formula; symmetry; theory; remark; ratio of bulk to shear moduli (K/G); speed of sound (longitudinal) [km/s]; transverse sound velocity [km/s]; Debye-averaged speed of sound [km/s]; T_D [K]; minimum lattice thermal conductivity [W/mK]
orthorhombic Sc₄PtAu₃; Pmmm, No. 47; r2SCAN meta-GGA; metallic, and in good metals electrons carry most of the heat; 2.94; 4.12; 1.99; 2.24; 250; 0.63
NbNi2Cu; Pmmn; r2SCAN meta-GGA; metallic, and in good metals electrons carry most of the heat; 3.13; 5.76; 2.73; 3.07; 395; 1.2
tetragonal CoRuRh₂; P4/mmm, No. 123; r2SCAN meta-GGA; metallic, and in good metals electrons carry most of the heat; 1.70; 6.29; 3.61; 4.01; 506; 1.4
monoclinic MnNi₂Zn₂; C2/m, No. 12; r2SCAN meta-GGA; metallic, and in good metals electrons carry most of the heat; 2.76; 5.12; 2.53; 2.84; 368; 1.1
monoclinic Nb₂IrSi₂; C2/m, No. 12; r2SCAN meta-GGA; metallic, and in good metals electrons carry most of the heat; 2.15; 6.22; 3.33; 3.72; 447; 1.2
monoclinic Mg₃Cu₂Ga₄; C2/m, No. 12; r2SCAN meta-GGA; metallic, and in good metals electrons carry most of the heat; 2.41; 4.56; 2.36; 2.64; 307; 0.79
La6S5; C2/m; r2SCAN+rVV10; metallic, and in good metals electrons carry most of the heat; 1.95; 4.73; 2.61; 2.91; 287; 0.61
Ba2GeO2Te2; P21/m; r2SCAN+rVV10; -; 1.77; 3.50; 1.99; 2.21; 222; 0.47
orthorhombic CsGdZnSe₃; Cmcm, No. 63; r2SCAN+rVV10; -; 1.55; 3.11; 1.83; 2.03; 194; 0.39
La3ZnO; Cmcm; r2SCAN+rVV10; metallic, and in good metals electrons carry most of the heat; 2.19; 3.73; 1.99; 2.22; 227; 0.51
Sr2ZnAsN; P21/m; r2SCAN meta-GGA; -; 1.59; 4.63; 2.71; 3.00; 316; 0.70
orthorhombic Sr₃Ag₂O₅; Immm, No. 71; r2SCAN meta-GGA; -; 1.97; 5.27; 2.90; 3.23; 387; 1.0